Calculated properties

[r2SCAN-D4//ωB97X-D3(BJ)] the gas-phase dissociative ionization e⁻ + Ti(C5Me5)H3 → Ti(C5Me5)H2⁺ + H + 2 e⁻ (remark: not checked against measurements): thermodynamic threshold (T = 0 K) = 8.80 eV
[DD-RSH-CAM] monoclinic As2Se3, Be at the As position (Be_As), Wyckoff position 4e, coordinated by 3 Se at 2.42 Å on average (remark: this method missed its lab check): transition level (+1/-1) above Ev = 0.57 eV, transition level (+1/-1) below Ec = 1.59 eV
[HSE] GaN, Fe–Li complex (Fe_Ga–Li_i), energetically preferred configuration in each charge state (remark: not checked against measurements): relaxation volume of the defect with charge 0 = 7.2 Å³, slope of the defect formation energy versus biaxial strain in the (001) plane (tensile positive) for charge state 0 = -132 meV/%, strain derivative of the defect formation energy for uniaxial stress along [100] (tensile strain positive), charge state 0, minimum over defect orientations = -59 meV/%, dE_f/dε for uniaxial stress ∥ [100] (ε > 0 in tension, q = 0, max. over orientations) = -38 meV/%
[r2SCAN ΔSCF on r2SCAN+rVV10 geometries] hydroxylated β-Ga2O3(010) surface with 5.8 terminal and 5.8 bridging OH groups per nm², O atom (in CH3O; bonded to C, and to Ga of the surface; accepting an H bond from O) of the adsorbed product of the step OH* + MeOH → OMe* + H2O, adsorbed at a surface density of 0.73 × 10¹⁴ per cm² (remark: not checked against measurements; the product may have lower forms): ΔBE(O 1s) vs. O bonded to H and C in MeOH(g) = -2.90 eV, initial-state part of the O 1s shift (relative to O bonded to H and C in gaseous MeOH) = -0.31 eV, final-state (screening) part of the O 1s shift (relative to O bonded to H and C in gaseous MeOH) = -2.59 eV